DFT results

Q: What does LDA (VWN) give for ZnMgTi2Sc4N2 (I4/mmm)?
A: The DOS near EF (about ±0.4 eV) is 0.744 states/eV per atom.

Task: estimate the N12 result for SnAuZr3Hf3 (R3).
Answer: DOS near EF (about ±0.4 eV) 0.850 states/eV per atom and enthalpy of mixing ΔH_mix from the Pm-3 end members Zr6AuSn and Hf6AuSn 3.541 meV atom⁻¹

Task: estimate the WC result for NbScSi (P4/nmm).
Answer: DOS near EF (about ±0.4 eV) 0.788 states/eV per atom

Task: estimate the HSE12s result for Pt3Rh2La (Cmmm).
Answer: DOS near EF (about ±0.4 eV) 0.520 states/eV per atom

Q: What does HSE06 give for ZrMoTe4 (Pmmn)?
A: The DOS near EF (about ±0.4 eV) is 0.402 states/eV per atom.

Task: estimate the N12 result for LaPt5 (Cmmm).
Answer: DOS near EF (about ±0.4 eV) 0.688 states/eV per atom

Task: estimate the PBEsol result for GaFe3Si2 (P6/mmm) (+1.6% biaxial strain in the (0001) plane, other dimensions held).
Answer: DOS near EF (about ±0.4 eV) 0.556 states/eV per atom, maximum zone-centre vibrational frequency of the computational cell 455.9 cm^-1, max. atomic spin moment ms 1.526 Bohr magnetons, energy difference ΔE with respect to the unstrained lattice 9.244 meV atom⁻¹ and average in-plane stress (tensile positive) 6.721 GPa

Q: What does r2SCAN give for GaZnAg2 (Fmmm)?
A: The DOS near EF (about ±0.4 eV) is 0.276 states/eV per atom and the maximum zone-centre vibrational frequency of the computational cell is 176.6 cm^-1.

Q: What does PBEsol give for NbVO4 (Cmm2)?
A: The DOS near EF (about ±0.4 eV) is 0.525 states/eV per atom, the spin polarisation near the Fermi level is 74.47 % and the max. atomic spin moment ms is 1.264 Bohr magnetons.

Q: What does HSE06 give for Al3Co5 (Im-3m)?
A: The DOS near EF (about ±0.4 eV) is 0.387 states/eV per atom, the spin polarisation near the Fermi level is -34.98 % and the max. atomic spin moment ms is 2.290 Bohr magnetons.

Task: estimate the LDA result for Sn2Pd5La (I4/mmm).
Answer: DOS near EF (about ±0.4 eV) 0.346 states/eV per atom

Task: estimate the r2SCAN result for Ga4Sb3As (Cm).
Answer: DOS near EF (about ±0.4 eV) 0.033 states/eV per atom, maximum zone-centre vibrational frequency of the computational cell 236.1 cm^-1 and enthalpy of mixing ΔH_mix from the P63mc end members GaAs and GaSb 26.64 meV atom⁻¹

Task: estimate the LDA result for Ti3V3C4Si2 (P3m1).
Answer: DOS near EF (about ±0.4 eV) 0.426 states/eV per atom

Q: What does PBEsol give for Zn2Sr3Ba3 (Immm)?
A: The DOS near EF (about ±0.4 eV) is 1.090 states/eV per atom, the Voigt–Reuss–Hill shear modulus is 10.84 GPa, the aggregate Young's modulus Y (VRH) is 26.20 GPa, the maximum zone-centre vibrational frequency of the computational cell is 110.6 cm^-1, the enthalpy of mixing ΔH_mix from the P4/mmm end members Sr3Zn and Ba3Zn is -0.557 meV atom⁻¹ and the ν_VRH is 0.208.

Q: What does PBEsol give for W3PN2 (R32)?
A: The DOS near EF (about ±0.4 eV) is 0.553 states/eV per atom, the Voigt–Reuss–Hill shear modulus is 52.94 GPa, the aggregate Young's modulus Y (VRH) is 149.2 GPa, the maximum zone-centre vibrational frequency of the computational cell is 517.2 cm^-1, the ν_VRH is 0.409 and the longitudinal wave velocity of the polycrystalline aggregate is 4.889 km/s.

Q: What does HISS give for Mo2WTaS8 (P3m1)?
A: The DOS near EF (about ±0.4 eV) is 0.147 states/eV per atom.